Calculated properties

m-ZrO2(-111) fluorinated to 18.0 F per nm², reaction Zr(Me2amd)2* + 2 F* → Zr vacancy + ZrF2(Me2amd)2(g) (Me2amd = N,N'-dimethylacetamidinate) at a top Zr atom (originally bonded to already come out onto the surface, 6.4 Å from its site, and has 6 F), in a rebuilt form of the surface, 1.33 nm² cell by RPBE//r2SCAN+rVV10 (remark: not checked against measurements; includes a rearrangement of the surface; the surface has many rebuilt forms, and lower ones may exist; the surface is metastable, as it has a lower form) → E_des(etch product) 0.47 eV
bare Ru(0001), surface Ru atom (bonded to 9 Ru, and to Br of the adsorbate; level with the adsorbate-free surface's top heavy atom; one of 3 alike) beside reacted HBr (split into Br (on Ru) and H (on Ru)), coverage 0.99 per nm² by r2SCAN ΔSCF on r2SCAN+rVV10 geometries (remark: other products may be lower) → Fermi-referenced Ru 3d5/2 XPS binding energy calibrated to a single measured peak 279.67 eV, Ru 3d5/2 CLS relative to the substrate component -0.33 eV, Ru 3d5/2 CLS in the initial-state approximation, relative to the substrate peak -0.27 eV, final-state contribution to the Ru 3d5/2 core-level shift relative to the substrate peak -0.06 eV
fcc Cu Σ5 (310)[001] symmetric tilt grain boundary with Al segregant, substituting for Cu, 4.95 solute atoms per nm² by LAK + Landauer transport (remark: the same calculation in r2SCAN missed its lab check on pure metals' clean boundaries; may not be converged) → impurity-induced excess boundary resistance (resistance × area) 0.063 fΩ m², area-specific resistance 0.220 fΩ m², mean electron reflectance 20.0 %, Landauer conductance per unit area 0.9126 ×10¹⁵ S/m²
clean GaAs (110), neutral P atom on As's site, 1.35 nm² cell by r2SCAN+rVV10 → average P–host bond length in the topmost atomic layer 2.34 angstrom, average bond distance ⟨r⟩ to the surrounding host atoms for P in the second atomic plane 2.37 angstrom, d_mean of the P–host bonds, P in the 3rd atomic layer 2.39 angstrom, mean length of the P atom's bonds to the host (in the fourth atomic layer) 2.38 Å, mean P-host bond distance (P in the 6th atomic layer) 2.38 angstrom
amorphous 5:1:6 indium-gallium-zinc oxide, Zn atom (bonded to 3 O; to 4 O without the defect; 1.84 Å from the defect) at an O vacancy (charge 0; the missing O was bonded to 3 In and 1 Zn; nearest metals In at 1.5 Å, Zn at 1.8 Å, In at 2.3 Å, In at 2.9 Å and Zn at 3.3 Å) by r2SCAN (remark: such values missed their lab check; a learned potential made the glass) → ⁶⁷Zn quadrupole coupling C_Q (eQV_zz/h) -19.6 MHz, η (EFG) 0.83
CO on Mo(110) by r2SCAN+rVV10//rev-vdW-DF2 (remark: the same calculation in rev-vdW-DF2 missed its lab check) → adsorption energy E_ads (negative = bound) -2.17 eV, formation energy E_f with respect to gaseous CH4, H2O and H2 0.90 eV
gaseous MoF6, from the crystal with space group Pnma, 4 formula units per primitive cell by rev-vdW-DF2 → permanent electric dipole moment (μ) 0.00 D, lowest ω_harm 122 cm^-1, average Mo–F bond length 1.847 angstrom
BF3 adsorbed on a β-Si3N4(0001) surface terminated with 6.0 NH2 nm⁻² and 6.0 NH nm⁻², coverage 0.67 per nm², intact by r2SCAN+rVV10 → adsorbate charge state from Bader charge analysis (net charge, electron gain negative) -0.12 e, E_vac(after adsorption) − E_vac(before adsorption) 1.06 eV
the gas-phase ligand exchange RhCl(CO)2 + BH3 → RhH(CO)2 + BH2Cl by CCSD(T)//ωB97X-D3(BJ) (remark: not checked against measurements; its basis overbinds saddles with such heavy atoms, so the barrier is probably too low) → relative enthalpy ΔH of the singlet TS in step 2 of 2 at 298 K (separated reactants as zero) -127.9 kJ/mol
GaAs (space group F-43m), ordered alloy with Y on 1 of 8 Ga sites, neutral Ga7YAs8 cell of symmetry F-43m, in tension along [111], other stresses relaxed by r2SCAN → volumetric strain at a tensile strain of 1% 0.5 %, volumetric strain at a tensile strain of 2.5% 1.2 %, volumetric strain at a tensile strain of 5% 2.4 %, volumetric strain at a tensile strain of 7.5% 3.8 %, volumetric strain at a tensile strain of 10% 5.4 %, volumetric strain at a tensile strain of 12.5% 7.0 %
wurtzite-structure GaN containing 4.17 at.% zinc and 4.17 at.% silicon relative to total cations, stress-free, one quasi-random Ga44Zn2Si2N48 cell, uniform polarization reversal through the layered hexagonal structure by HSE06 on r2SCAN+rVV10 geometries → calculated band gap E_g (at the transition state) 2.74 eV
Ti on an inner site of S in free-standing monolayer TiS3 by rev-vdW-DF2 (remark: a carrier spreads over the cell; such values missed their lab check) → (+2/+1) double donor level above the valence band -0.47 eV, (+2/+1) double donor level below the conduction band 0.77 eV, (+2/+1) charge transition level relative to the vacuum level -6.05 eV
free-standing (001) nanosheet of β-Ga2O3 (C2/m) containing 6 layers of cations, indexed on a 12.2 × 3.0 × 5.8 Å cell, bare by r2SCAN+rVV10 (remark: not checked against measurements) → ⟨q_Bader⟩ of cations in cation layer 1 (surface layer = 1, average of both faces) 1.89 e, ⟨q_Bader⟩ of cations in cation layer 2 (surface layer = 1, average of both faces) 1.95 e, ⟨q_Bader⟩ of cations in cation layer 3 (surface layer = 1, average of both faces) 1.95 e
amorphous 4:2:3 indium-gallium-zinc oxide, O atom (of a hydroxyl; neighbours Ga at 1.96 Å (which has 3 O), Zn at 1.99 Å (4 O), In at 2.30 Å (5 O); H at 1.035 Å; 1.04 Å from the defect) at an O vacancy holding two H (charge +2; as one H on metal and a hydroxyl; the missing O was bonded to 2 In and 2 Ga; nearest metals Ga at 1.8 Å, Ga at 2.2 Å, In at 2.4 Å, In at 2.5 Å and Zn at 3.5 Å) by LAK ΔSCF on r2SCAN geometries (remark: a learned potential made the glass; without the cell's charged background, about 0.2 eV higher per unit of positive charge) → core-electron binding energy shift ΔCEBE of O 1s from the O mean in the defect-free film 2.01 eV
SiCl2N(CH3)2* → N(CH3)2* + SiCl2* on TiSi2(021) (C49, Si-term., a < c < b) by rev-vdW-DF2 (remark: this method missed its lab check; the barrier may be too low, as DFT didn't follow the whole path) → energy barrier for the surface reaction from the adsorbed initial state 0.41 eV
aluminum (space group #225), in uniaxial strain normal to (100), lateral lattice held by r2SCAN → stored elastic energy at 1.2% elongation 1.0 meV per atom, stored elastic energy at 3% elongation 6.0 meV per atom, stored elastic energy at 6% elongation 22.2 meV per atom, stored elastic energy at 9% elongation 46.3 meV per atom, stored elastic energy at 12% elongation 76.6 meV per atom, stored elastic energy at 15% elongation 111.5 meV per atom
amorphous In-Ga-Zn oxide (In:Ga:Zn = 1:1:4), Ga atom (bonded to 4 O; 3.26 Å from the defect) at an O vacancy holding two H (charge 0; as two H on metals; the missing O was bonded to 1 Ga and 2 Zn; nearest metals Zn at 1.8 Å, Zn at 1.9 Å, Ga at 2.4 Å, Zn at 3.3 Å and Ga at 3.3 Å) by LAK on r2SCAN geometries (remark: such values missed their lab check; a learned potential made the glass) → NQCC C_Q for Ga-71 -8.5 MHz
clean Si(001)-(2×1) surface with rebonded SB step edges, reaction SiH3Cl(g) → SiH2Cl* + H* (dissociative adsorption) at the two atoms of the upper terrace's last dimer (bare Si and bare Si), 4.73 nm² cell by HSE06-D3(BJ)//r2SCAN+rVV10 (remark: r2SCAN+rVV10 missed its lab check on barriers; the steps were kept buckled, though a level form with spins is lower in some methods) → E_a from the adsorbed state 0.09 eV, transition-state energy relative to the separated reactants -0.43 eV, reverse activation energy 1.87 eV, overall energy barrier (largest rise from any state to a later one) 0.09 eV
amorphous SiO2 with 4.1 OH per nm², surface Si atom (bonded to 4 O, and to O of the adsorbate; 1.5 Å below the adsorbate-free surface's top heavy atom) beside intact adsorbed Hf(OMe)4, coverage 0.69 per nm² by PBEsol ΔSCF on r2SCAN+rVV10 geometries (remark: its lab check passed, but had no case like this; one small patch, and a learned potential made the glass; the surface is metastable, as it has a lower form) → Si 2p3/2 binding energy (referenced to the vacuum level of the adsorbate-free surface, calibrated to one measured line) 108.77 eV, Si 2p3/2 CLS relative to the substrate component 0.18 eV
wurtzite aluminum nitride (space group #186), substitutional Si impurity at the N site, charge +2, spin 3/2, about C3v symmetry, nucleus: N with 4 Al at 1.84 to 1.91 Å, 3.17 Å from the atom with the most spin, mean of 6 alike by HSE06 → N_p↑ − N_p↓ in the atom's PAW sphere 0.045 electrons
zinc-blende SiGe, substitutional Re impurity at the Si site, an ordered alloy, net spin 2 μB at charge +1 and 1 μB at charge 0 by DD-r2SCAN (remark: such values missed their lab check) → vertical emission energy for recombination of a conduction band electron with the defect in charge state +1 0.99 eV, optical ionization energy (vertical) for electron detrapping from charge 0 1.08 eV, vertical valence-band-to-defect transition energy, initial charge +1 0.11 eV
amorphous In-Zn oxide (In:Zn = 2:1), O atom (bonded to 3 In; 1.54 Å from the defect) at interstitial H (charge +1; as a hydroxyl; nearest metals Zn at 2.3 Å, In at 2.6 Å, In at 2.7 Å, In at 2.8 Å and In at 2.8 Å) by LAK on r2SCAN geometries (remark: such values missed their lab check; a learned potential made the glass; the sign means little, as η is near 1) → nuclear quadrupole coupling constant C_Q of ¹⁷O -2.60 MHz
surface reaction SiCl2OC(CH3)(CHC(CH3)(O))(ads) → acac(ads) + SiCl2(ads) on CoSi2(111) with Si termination, acac: acetylacetonate by RPBE//rev-vdW-DF2 → energy barrier for the surface reaction from the adsorbed initial state 0.23 eV
BN (space group F-43m), Na on B's site, charge +1, 3 unpaired electrons by r2SCAN → Na–N distance to the 3 nearest N neighbors 1.91 angstrom, k_stretch(Na–N) for the 3 nearest N atoms 15.1 eV/Å², 4th shortest Na–N interatomic distance 1.92 angstrom, spring constant along the line from sodium to the 4th closest nitrogen atom 14.9 eV/Å²
GeCl(PH3)⁺ formation from gas-phase GeCl2(PH3) (e⁻ + GeCl2(PH3) → GeCl(PH3)⁺ + Cl + 2e⁻) by r2SCAN-D4//ωB97X-D3(BJ) (remark: not checked against measurements) → thermochemical threshold E_th(0 K) 10.61 eV
t-Hf0.5Zr0.5O2:Sc (P42/nmc) with 6.25% Sc on the cation sublattice and 1.56% charge-compensating V_O on the O sublattice, stress-free, one quasi-random Hf15Zr15Sc2O63 cell by HSE06 on r2SCAN+rVV10 geometries (remark: not checked against measurements) → highest occupied state relative to that of the ferroelectric Pca2_1 phase (anion alignment) -0.13 eV, conduction-band offset relative to the polar Pca21 phase (anion-aligned) 0.52 eV
rock-salt TiC(001) / bcc Mo(110) junction, listed from the bottom up, matched at 5:7 surface cells, strained by up to 1.5%, each crystal's close-packed rows turned from the last one's by 9° by r2SCAN (remark: an idealized interface) → interlayer spacing (between the lower TiC and the upper Mo) 2.15 Å, minimum C–Mo separation between the underlying TiC and the overlying Mo 2.10 angstrom, minimum Ti–Mo separation between the underlying TiC and the overlying Mo 2.60 angstrom
BH3 adsorbed on bare W(110), coverage 0.88 per nm², intact by r2SCAN+rVV10 (remark: this method missed its lab check; counts from the monomer, though the vapour can be largely dimers) → adsorption energy (negative if bound) -3.44 eV
Si2N2O (space group Cmc21), Al on Si's site next to interstitial H, charge -1, spin 1/2, about C1 symmetry, nucleus: Si with 1 O at 1.62 Å and 3 N at 1.71 to 1.73 Å, 2.89 Å from the atom with the most spin by HSE06 (remark: this charge is never the stable one; the isotropic part lacks core polarization) → ²⁹Si a_iso -1.03 MHz, anisotropic ²⁹Si hyperfine constant b (A∥ = a + 2b) -0.52 MHz
oxygen vacancy (V_O) in amorphous indium gallium zinc oxide with In:Ga:Zn = 1:3:6, 154-atom sample no. 6 by HSE06 (relaxed in HSE06) + transition-state theory with r2SCAN prefactors (remark: a learned potential made the glass; not checked against measurements; corrected for the glass's own relaxation) → base-10 logarithm of the defect diffusivity in cm²/s at 100 °C, Fermi energy at the conduction band edge, with trapping at charge 0 -22.3, base-10 logarithm of the defect diffusivity in cm²/s at 200 °C, Fermi energy at the conduction band edge, with trapping at charge 0 -18.2, base-10 logarithm of the defect diffusivity in cm²/s at 300 °C, Fermi energy at the conduction band edge, with trapping at charge 0 -15.6, base-10 logarithm of the defect diffusivity in cm²/s at 400 °C, Fermi energy at the conduction band edge, with trapping at charge 0 -13.7
product-side complex on the gas-phase ligand-exchange pathway from RhCl(CO)2 + AlI3 to RhI(CO)2 + AlClI2, singlet by ωB97M-V//ωB97X-D3(BJ) (remark: not checked against measurements) → enthalpy relative to the separated reactants at 298 K -224.5 kJ/mol
gaseous AgI, name: silver monoiodide by binary-encounter-Bethe (BEB) theory on Hartree-Fock orbitals with an ωB97M-V threshold (remark: not checked against measurements; its ionization threshold is unsure; Hartree-Fock's electronic state may differ from DFT's) → maximum total electron-impact ionization cross section 11.2 Å², electron energy E_max at peak ionization cross section 56 eV